DFT results

1. pair of neutral Ge and Rh atoms in vacuum, lowest state found, positive when the dipole vector (− to +) points toward Rh: scalar-relativistic r2SCAN dipole at 0.3 Å internuclear separation -2.46 D, dipole at 0.35 Å internuclear separation -0.55 D, dipole at 0.4 Å internuclear separation 0.05 D, dipole at 0.45 Å internuclear separation 1.95 D, dipole at 0.5 Å internuclear separation -1.17 D, dipole at 0.6 Å internuclear separation -2.15 D
2. reaction PhEt* → cyclo[C(CHCH3)CHCHCHCHCH]* + H* on Mo(321), PhEt: ethylbenzene: RPBE//rev-vdW-DF2 activation barrier relative to the adsorbed reactant 0.29 eV, TS energy vs. gas-phase reactant -0.55 eV
3. amorphous InGaZnO₄ with a low mass density of 5.24 g cm⁻³, O atom (neighbours Ga at 1.84 Å (which has 3 O), Zn at 1.99 Å (4 O), In at 2.06 Å (6 O); 3.07 Å from the defect) at an O vacancy holding one H (charge 0; as H on metal; the missing O was bonded to 1 Ga and 2 Zn; nearest metals Ga at 1.8 Å, Zn at 1.9 Å, Zn at 2.1 Å, Zn at 2.8 Å and Zn at 3.8 Å): DFT-r2SCAN (remark: a learned potential made the glass; it may ionize in a larger cell; this form is never the stable one in HSE06) site-projected s spin magnetisation (PAW sphere) 0.007 electrons, n_p↑ − n_p↓ within the atomic PAW sphere 0.095 electrons
4. gaseous SnH(OMe), name: hydrido(methoxo)tin: ωB97M-V without VV10//ωB97X-D3(BJ) μ 1.00 D
5. α-cristobalite SiO₂(101) surface with 4.9 single silanol groups per nm², Se atom (in Cl2HHfSe; bonded to H and Hf; accepting an H bond from O) of the adsorbed product of the step O-HfCl3* + H2Se → O-HfCl2(SeH)* + HCl (earlier: HfCl4 binds at O-H and loses Cl as HCl), coverage = 0.61/nm2: r2SCAN ΔSCF on r2SCAN+rVV10 geometries (remark: not checked against measurements; the product may have lower forms) shift in Se 3d5/2 core ionisation energy relative to selenium attached to 2 H in H₂Se gas -2.10 eV, initial-state part of BE(Se 3d5/2) − BE(3d5/2 of Se bonded to 2 H in H₂Se gas) -0.40 eV, final-state term of ΔBE(Se 3d5/2) vs. gas-phase H₂Se (reference Se bonded to 2 H) -1.70 eV
6. gas-phase reaction BMe2(OH) → BMe2 + OH: a collision-limit estimate on ωB97M(2)//PBE0-D3(BJ) (remark: not checked against measurements) common logarithm of an upper bound on the high-pressure-limit rate constant in s⁻¹ at 200 °C -50.5, common logarithm of an upper bound on the high-pressure-limit rate constant in s⁻¹ at 300 °C -38.4, common logarithm of an upper bound on the high-pressure-limit rate constant in s⁻¹ at 400 °C -29.9
7. BN (F4̄3m, no. 216), Zn at an interstitial site (Znᵢ): r2SCAN with HSE06 band edges (remark: a lower state may be missing; the guest may have taken a host atom's site; such peaks were too low in GaN) emission peak energy for radiative electron capture in charge state +1 0.98 eV
8. C (Fd-3m), cleavage on the (110) plane, cut between atomic planes 1.26 Å apart: PBEsol on rescaled r2SCAN geometries (remark: not checked against measurements; may be of another magnetic state) relaxed cleavage energy (sum over both faces, 1×1 cell) 11.18 J m⁻², sum of the unrelaxed surface energies of the two cleavage faces (γ_1 + γ_2) 14.27 J m⁻², critical stress σ_c for rigid cleavage, estimated at the r²SCAN peak-stress opening 129.3 GPa